First-principles data

formula & space group & system & method & remark & formation energy [eV] \\
\hline
intermetallic Ba$_2$Sr$_3$Ga$_5$Sn & P$\bar{6}$m2 & neutral Ba self-interstitial, relative to the pure elements, supercell of 33 atoms & hybrid DFT (HSE06) & doubtful: it includes the strain energy of another functional's geometry & 3.95 \\
intermetallic SrZrCu$_{10}$ & Pmmm & neutral Cu-site vacancy (site 2 of 5), relative to the pure elements, supercell of 24 atoms & hybrid DFT (HSE06) & doubtful: it includes the strain energy of another functional's geometry & 0.87 \\
intermetallic Mo$_6$PtNi & P4/mmm & neutral Mo-on-Pt antisite defect, relative to the pure elements, supercell of 32 atoms & DFT (r2SCAN) & - & 2.43 \\
mercury zinc sulfide (HgZn$_4$S$_5$) & I$\bar{4}$ & neutral Hg-site vacancy, relative to the pure elements, supercell of 40 atoms & hybrid DFT (HSE06) & doubtful: it includes the strain energy of another functional's geometry & 4.03 \\
intermetallic NbMoCo$_4$ & R$\bar{3}$m & neutral Mo-site vacancy, relative to the pure elements, supercell of 36 atoms & DFT (r2SCAN) & doubtful & 2.78 \\
magnesium zinc sulfide (MgZn$_2$S$_3$) & P31m & neutral S-site vacancy (next to 2 Mg and 2 Zn), relative to the pure elements, supercell of 36 atoms & DFT (r2SCAN) & - & 4.15 \\
Ca2Rh4InSb3 & P-4m2 & neutral Sb vacancy (4-fold site), 30-atom cell, from the pure elements & BEEF-vdW & doubtful: it includes the strain energy of another functional's geometry & 1.81 \\
TiRu4Al3 & I4/mmm & neutral Al vacancy (site 2 of 2), 32-atom cell, from the pure elements & DFT (PBEsol) & - & 4.49 \\